compound  theory  remark  hopping rate per path in the second easiest direction at 25 °C [s⁻¹]  hopping rate per path in the second easiest direction at 100 °C [s⁻¹]  hopping rate per path in the second easiest direction at 250 °C [s⁻¹]  hopping rate per path in the second easiest direction at 400 °C [s⁻¹]
a single Si adatom on bare AlN(10-10)  transition-state theory on rev-vdW-DF2 with r²SCAN+rVV10's prefactor  the same calculation in r2SCAN+rVV10 missed its lab check on barriers  2.5e-20  9.5e-14  3e-06  0.043
single Rh adatom on uncoated InP(110)  transition-state theory on rev-vdW-DF2 with r²SCAN+rVV10's prefactor  the same calculation in r2SCAN+rVV10 missed its lab check on barriers; it lies within the top layers, so is no ordinary adatom  2.3e-13  2.4e-08  0.012  18
single Ru adatom on uncoated GaN(10-10)  transition-state theory on HSE06//r²SCAN+rVV10 with r²SCAN+rVV10's prefactor  the same calculation in r2SCAN+rVV10 missed its lab check on barriers  7.7e-06  0.025  250  41000